Simulation summary

compound, symmetry, case, method, remark, result
Lu4Co2Sn5, "C2/m, #12", -, r2SCAN, -, density of states within about 0.4 eV of the Fermi level 0.541 states/eV per atom
WPt2S4Se2, P3m1, -, MS2, -, reflectance at 589 nm 37.11 %; refractive index at 589 nm 3.420; extinction coefficient at 589 nm 1.489; refractive index at 193 nm 2.201; extinction coefficient at 193 nm 1.736
Ag2C3S3, P-1, on the lattice of Cu2C3S3, r2SCAN, -, computed band gap 0.00 eV
VPtS3Se, Pm, -, LDA, -, density of states within about 0.2 eV of the Fermi level 0.397 states/eV per atom; spin polarisation near the Fermi level 48.08 %; largest spin moment on one atom 0.903 μB
K2Li2HfSe4, "C2/m, #12", -, AM05, doubtful, hole mass (harmonic mean over directions) 0.527 m_e
Cd3HgTe4, "Pmm2, #25", -, AM05, doubtful: it includes the strain energy of another functional's geometry, energy of formation -0.35 eV per atom
CsScS2, P63/mmc, -, PBEsol, -, volume 24.7 Å³ per atom
Pb6SnSTe6, "R3m, #160", -, PET-OMAD-S (machine-learned potential), -, volume 31.9 Å³ per atom
SrTaNO2, Pmc21, -, PBEsol, -, volume 13.1 Å³ per atom
TaWAl10, "P312, #149", -, HSE06, -, lowest optical phonon at the zone centre (negative if imaginary) 117.1 cm⁻¹
dolomite-type MgCdC2O6, "R-3, #148", [11-20] axis strained uniaxially by -4.5%, B1WC, -, computed smallest direct gap 6.207 eV
CrCo2, Cmcm, +1% biaxial strain in the (001) plane, PET-OMat-S (machine-learned potential), -, "energy relative to the unstrained cell 2.942 meV/atom; mean in-plane stress, positive in tension 4.327 GPa"
CrSn2, "P6222, #180", -, r2SCAN+SOC, -, "density of states within about 0.2 eV of the Fermi level 0.615 states/eV per atom; largest spin moment on one atom 3.441 μB; largest orbital moment on one atom, in size 0.018 μB"
Sn3Si3N8, Pm, -, HSE06, doubtful, hole mass (harmonic mean over directions) 2.147 m_e
BaAu2AlSn, "P4/nmm, #129", -, PET-MAD-S 1.6 (machine-learned potential), without LO-TO splitting, top optical phonon 268 cm⁻¹
La2FeScSe6, "Fm-3m, #225", at 1 gigapascals, LDA, -, net moment 0.09 μB per atom